Calculated properties

rutile MgF2 (P42/mnm), Ag replacing Mg (AgMg)
functional: DFT-r2SCAN
remark: this charge state isn't settled
r_min(Ag–F), charge state q = -1: 2.24 Å
Ag displacement from the ideal lattice site, charge state -1: 0.03 Å